DFT results

Crystal	Symmetry	Case	Functional	Remark	Result
4H-SiC	No. 186	Al–F defect pair (Al_Si–F_i), at a hexagonal (h) Si lattice site, total spin moment 1 μB in the -1 charge state and 0 μB in the -2 charge state	HISS	one charge is never the lowest (negative U); the pair isn't bound at some charges; such barriers missed their lab check, and real ones can be far lower	classical activation energy for electron capture at charge -1, from the CC diagram 0.14 eV; activation barrier for capture of an electron at charge -1, Marcus model 0.31 eV; hole capture barrier from Marcus theory (initial charge state -2) 0.03 eV
wurtzite GaN	P63mc	Ca on Ga's site next to P on N's site, net spin 1 μB at charge +2 and 0 μB at charge +1, in a metastable form at charge +1	DD-r²SCAN	it has rearranged away from the named sites; one charge is never the lowest (negative U); from an extrapolated curve; such barriers missed their lab check, and real ones can be far lower	classical h⁺ capture barrier (CCD curve crossing, q_initial = +1) 0.03 eV
monoclinic HfO2	No. 14	F–Ti defect pair (F_O–Ti_Hf), O sublattice position coordinated by 3 Hf atoms, mean separation 2.08 Å, total spin magnetization 0 μB (charge state +1), 1 μB (charge state 0), metastable state of the 0 defect	HSE06	such barriers missed their lab check, and real ones can be far lower	classical activation energy for electron capture at charge +1, from the CC diagram 0.36 eV; activation barrier for capture of an electron at charge +1, Marcus model 0.37 eV
bixbyite In2O3	No. 206	Mg–vacancy defect pair (Mg_In–V_In), on In bonded to 6 O at 2.18 Å on average and In bonded to 6 O at 2.19 Å on average, magnetization 4 μB per cell at charge +2 and 3 μB per cell at charge +1	HSE06	the same atoms are lower as another defect; the host also self-traps holes; from an extrapolated curve; such barriers missed their lab check, and real ones can be far lower	classical h⁺ capture barrier (CCD curve crossing, q_initial = +1) 0.07 eV; hole capture barrier from Marcus theory (initial charge state +1) 0.07 eV
α-Al2O3	R-3c	Mo on Al's site, net spin 0 μB at charge +3 and 1 μB at charge +2	HSE06	the carrier changes its orbital on the way; such barriers missed their lab check, and real ones can be far lower	classical h⁺ capture barrier (CCD curve crossing, q_initial = +2) 0.02 eV; hole capture barrier from Marcus theory (initial charge state +2) 0.01 eV
alpha-quartz SiO2	P3221	S on O's site next to interstitial H, net spin 0 μB at charge +1 and 1 μB at charge 0, in a metastable form at charge 0	r2SCAN	one charge is never the lowest (negative U); one vibration describes it poorly; such barriers missed their lab check, and real ones can be far lower	classical h⁺ capture barrier (CCD curve crossing, q_initial = 0) 0.11 eV
c-Si	-	N–Sn defect pair (N_Si–Sn_Si), total magnetization (μB): 1 for q = 0, 0 for q = -1	DD-r²SCAN	such barriers missed their lab check, and real ones can be far lower	classical activation energy for electron capture at charge 0, from the CC diagram 0.01 eV; activation barrier for capture of an electron at charge 0, Marcus model 0.00 eV; hole capture barrier from Marcus theory (initial charge state -1) 0.67 eV
β-Ga2O3	C2/m	N on O's site next to a vacancy of Ga, on the Ga site with 4 O neighbours at a mean 1.84 Å and the O site with 3 Ga neighbours at a mean 1.87 Å, net spin 2 μB at charge 0 and 1 μB at charge -1	HISS	one charge is never the lowest (negative U); the host also self-traps holes; from an extrapolated curve; such barriers missed their lab check, and real ones can be far lower	classical h⁺ capture barrier (CCD curve crossing, q_initial = -1) 0.73 eV